Task: estimate the RPBE//r²SCAN+rVV10 result for the reaction Si-H* + InMe3 → Si-InMe2* + CH4 (ligand exchange on a hydrogen-ended surface) on Si(110) with each surface Si atom capped by one hydrogen atom (lateral cell size 1.25 nm²) (remark: not checked against measurements).
Answer: activation barrier (from the adsorbed state) 1.38 eV, transition-state energy (relative to the separated reactants) 1.60 eV, reverse barrier (from the adsorbed products) 2.23 eV and overall barrier (largest rise from any state to a later one, desorption included) 1.60 eV

Task: estimate the RPBE//rev-vdW-DF2 result for HCOOH(ads) → HCOO(ads) + H(ads) on acetylacetonate-covered Mo(110) (2.3 ligands/nm²) (1.75 nm² cell, acac: acetylacetonate) (remark: not checked against measurements; the layer has a lower arrangement that the search missed).
Answer: reaction energy (each species adsorbed separately) -0.97 eV

Q: What does PBEsol on HSE06 geometries give for the yttrium-aluminum pair (YHf–AlSi) in zircon-type HfSiO4 (charge -1, spin 1/2, about Cs symmetry, nucleus: Si with 4 O at 1.62 to 1.63 Å, 3.49 Å from the atom with the most spin, mean of 2 alike) (remark: the isotropic part lacks core polarization)?
A: The isotropic ²⁹Si hyperfine coupling a is 1.87 MHz and the axial ²⁹Si hyperfine coupling b (A∥ = a + 2b) is -0.20 MHz.

Q: What does RPBE//r²SCAN+rVV10 give for the reaction C3H8(g) → CH(CH3)2* + H* (dissociative adsorption; CH(CH3)2 goes to the In atom and H to the N atom) at two top atoms that face each other across a trough (bare In and bare N) on InN(10-10) surface without adsorbates (lateral cell area of 1.61 nm²) (remark: r2SCAN+rVV10 missed its lab check on barriers)?
A: The activation barrier (from the adsorbed state) is 0.98 eV, the transition-state energy (relative to the separated reactants) is 1.20 eV, the reverse barrier is 1.61 eV and the overall barrier (largest rise from any state to a later one) is 1.20 eV.

Q: What does PBEsol on HSE06 geometries give for the chlorine-aluminum pair (ClO–AlZr) in monoclinic ZrO2 (charge +1, spin 1/2, on the O site with 3 Zr at a mean 2.09 Å, about C1 symmetry, nucleus: Cl with 1 Al at 2.31 Å, 2 Zr at 2.52 to 2.55 Å and 1 O at 2.63 Å, part of the defect, 2.63 Å from the atom with the most spin) (remark: this charge is never the stable one)?
A: The quadrupole coupling eQVzz/h of ³⁵Cl is 18.7 MHz and the net spin on the atom (in its Voronoi cell) is 0.068 electrons.

Q: What does r²SCAN+rVV10 give for the band of the O-H stretch of OH bonded to La and Si (one mode per cell) at the reacting site after the step La-O-H* + HfCl4 → La-O-HfCl3* + HCl (earlier: LaCp3 binds at O-H and loses Cp as CpH, then H2O replaces the grafted group's Cp with OH, releasing CpH (twice)) on SiO2(101) (α-cristobalite, 4.9 single silanols/nm²) (A_cell = 1.6 nm²) (remark: such values missed their lab check in r2SCAN+rVV10; the product may have lower forms)?
A: The harmonic wavenumber is 3776 cm-1, the anharmonic wavenumber (Morse estimate) is 3587 cm-1 and the harmonic wavenumber with D in place of H is 2751 cm-1.

Q: What does rev-vdW-DF2 give for Ru(CO)5* dissociation into Ru(CO)4* and CO* on Ru(0001) (remark: this method puts whole depositions too far uphill; a ligand is bound by another atom than usual)?
A: The reaction energy (each species adsorbed separately) is -0.22 eV.

Q: What does DD-r²SCAN + one-dimensional multiphonon theory with HSE06 coupling give for the hydrogen-silicon pair (H_i–Si_C) in 4H-SiC (space group P63mc, no. 186) (quasi-cubic (k) C site, total magnetic moment 0 μB for q = +1 and 1 μB for q = 0, metastable configuration for q = 0) (remark: one charge is never the lowest (negative U); other routes probably dominate; such values missed their lab check badly, and real capture can be far faster)?
A: The direct multiphonon capture cross-section at 300 K (hole capture at charge 0) is 4.2e-20 cm².

Task: estimate the transition-state theory on HSE06-D3(BJ)//r²SCAN+rVV10 result for the ligand transfer F* + SiCl(CH3)3 → Cl* + SiF(CH3)3, which hands Cl to a top Li atom (originally bonded to 5 F) on LiF (100) surface (A = 1.18 nm² per surface cell) (remark: r2SCAN+rVV10 missed its lab check on barriers; the products lie above the transition state).
Answer: log10 of the rate constant of crossing the barrier in s⁻¹ (from the adsorbed state, 150 °C) -3.3, log10 of the rate constant of crossing the barrier in s⁻¹ (from the adsorbed state, 250 °C) -0.2 and log10 of the rate constant of crossing the barrier in s⁻¹ (from the adsorbed state, 350 °C) 1.9

Q: What does r²SCAN on HSE06 geometries give for substitutional selenium on the oxygen site (SeO) in monoclinic HfO2 (space group P21/c, no. 14) (charge +1, spin 1/2, on the O site with 3 Hf at a mean 2.08 Å, about C1 symmetry, nucleus: O with 4 Hf at 2.13 to 2.32 Å, 2.93 Å from the atom with the most spin) (remark: this charge is never the stable one; in a test radical the isotropic part was over 25% off the all-electron value)?
A: The isotropic ¹⁷O hyperfine coupling a is -10.3 MHz and the axial ¹⁷O hyperfine coupling b (A∥ = a + 2b) is -3.15 MHz.

Q: What does B3LYP-D4/C-PCM with no outer waters give for [Ce(C3H2O4)2(H2O)4]⁻ dissolved in water (square antiprismatic, doublet, ligand bound by 4 carboxyl O; ligand, in any protonation state: malonate)?
A: The highest harmonic wavenumber is 3840 cm-1.

Task: estimate the r²SCAN on r²SCAN+rVV10 geometries result for anatase TiO2 (101) (bulk I41/amd, free-standing slab, 6 cation layers) (bare 2×1 supercell of 39 Å² with 1 Zr substituting for Ti, dopants in cation layer 2 from the surface) (remark: the same calculation in r2SCAN+rVV10 missed its lab check).
Answer: segregation energy from the film's middle (negative if favorable) -0.050 eV per Zr

Q: What does PBEsol give for the 180° domain wall on (11-20) in R3c LiNbO3 (the Y wall, at -2% biaxial strain across the polar axis)?
A: The wall width 2ξ of a tanh profile is 2.5 Å.

Q: What does BEEF-vdW on rev-vdW-DF2 geometries give for an ordered monolayer of the phosphonic acid C6H7O3P (R-PO(OH)2 → RPO3H* + H*, R = phenyl, H* on a surface anion) on clean wurtzite ZnO(10-10) (coverage 2.39 molecules nm⁻², 2 per surface cell) (remark: not checked against measurements; protons moved, so the layer isn't quite the equation's product)?
A: The reaction energy per molecule (from the uncoated surface and the gas, negative if favourable) is -3.21 eV.

Q: What does HISS give for an N vacancy with added H and F near the interface of Al2O3 on GaN(0001) (1.5 Å from the Al2O3/Ga-face GaN(0001) interface (interface 1), on the GaN side) (remark: one site in one model; a metastable level in HSE06; its depth differs with its charge; the same calculation in HSE06 missed its lab check)?
A: The transition level above valence band of GaN (+3/+2) is 2.91 eV and the transition level above valence band of GaN (+2/+1) is 1.57 eV.

Q: What does HSE06 on r²SCAN+rVV10 geometries give for zincblende GaN with 4.17% of the anion sites occupied by P (Ga48P2N46 supercell, cell shape and volume relaxed to zero stress) (remark: not checked against measurements)?
A: The highest filled level relative to the wurtzite phase's (aligned at the anions) is -0.14 eV and the lowest empty level relative to the wurtzite phase's (aligned at the anions) is -0.28 eV.

Q: What does HSE06 on r²SCAN+rVV10 geometries give for 12.5 cat% Y-doped polar orthorhombic HfO2 (Pca21) with charge-compensating vacancies on 3.12% of the oxygen sites and dopants sequentially filling neighboring cation layers perpendicular to the c axis (Hf28Y4O62 supercell, cell shape and volume relaxed to zero stress) (remark: not checked against measurements; a more distorted form of the stress-free polar phase is lower)?
A: The calculated band gap (counting any defect levels) is 5.0 eV.

Q: What does optB88-vdW on rev-vdW-DF2 geometries give for an ordered monolayer of the carboxylic acid C12H22O2 (R-COOH → RCOO* + ½ H2, R = undec-10-enyl) on (110) face of bare tungsten (coverage 3.54 molecules nm⁻², 1 per surface cell) (remark: this kind of calculation missed its lab check; such changes were mostly too negative; noisy by about 0.05 eV; a carboxylate has bent over, and binds through its carbon too)?
A: The change in work function on coating is -0.83 eV.

Task: estimate the HSE06-D3//r²SCAN+rVV10 result for BF3 adsorbed on hydroxylated bixbyite In2O3(111), with 3.4 bridging OH per nm² (coverage 0.56 per nm², intact) (remark: not checked against measurements).
Answer: adsorption energy (negative if bound) -2.11 eV

Task: estimate the PBEsol on r²SCAN+rVV10 geometries result for a wurtzite ZnO(0001) slab between two CoAl(110) contacts held at equal potential (8 cation planes thick, CsCl-type CoAl strained to fit the film, single domain) (remark: not checked against measurements; an interface reacted; carriers spilled into the film in r2SCAN+rVV10, so barriers and fields reflect a pinned band edge, not the interface).
Answer: out-of-plane electric field in the film (negative if it opposes the polarization) 5.4 MV/cm

Q: What does optB86b-vdW on r²SCAN geometries give for Cr migration by the vacancy mechanism in HfN (space group Fm-3m) (on Hf's site, paired with a vacancy of Hf) (remark: not checked against measurements; activation energies built on it missed their lab check)?
A: The migration barrier (in all three dimensions) is 3.46 eV and the top of the highest hop in which the guest moves (above the lowest guest-vacancy pair) is 1.94 eV.

Task: estimate the TASK result for Si interstitial near the SiO2/Si3N4 interface (depth 4.9 Å in amorphous SiO2 measured from interface 2, bonds to 3 O in the +4 charge state and to 1 O and 2 Si in the -2 state) (remark: one site in one model; shallow levels aren't counted; includes a wider rearrangement of the stack; probably a metastable form; the defect moves or rebonds away from this site; its depth differs with its charge).
Answer: stable charge with the Fermi level at the VBM of amorphous Si3N4 3 e

Q: What does harmonic transition-state theory on optB88-vdW//rev-vdW-DF2 give for the reaction Rh(acac)(cod)* → Rh(CH3C(O)CHC(CH2)O)(cod)* + H* on Rh(111) precovered with 23.5 B per nm² (1.57 nm² cell, acac: acetylacetonate, cod: 1,5-cyclooctadiene) (remark: the same calculation in rev-vdW-DF2 missed its lab check on clean surfaces' barriers; the surface itself rearranges; an adsorbed state may be short-lived; the layer has a lower arrangement that the search missed; the search may have missed a lower arrangement of the layer; may be too fast, as any rise to the separated fragments isn't counted)?
A: The log10 of the forward rate constant in s⁻¹ (200 °C) is -0.5, the log10 of the forward rate constant in s⁻¹ (300 °C) is 1.7 and the log10 of the forward rate constant in s⁻¹ (400 °C) is 3.3.

Task: estimate the HSE06 on r²SCAN geometries result for an O atom (bonded to 2 Ga and 1 Zn; 3.98 Å from the defect) at an O vacancy holding one H (charge +1; as H on metal; the missing O was bonded to 2 Ga and 1 Zn; nearest metals Ga at 1.8 Å, Zn at 2.0 Å, Ga at 3.1 Å, Ga at 3.5 Å and Zn at 3.6 Å) in a-GaZnO (Ga:Zn = 1:1) (remark: such values missed their lab check; a learned potential made the glass).
Answer: quadrupole coupling C_Q of ¹⁷O 5.02 MHz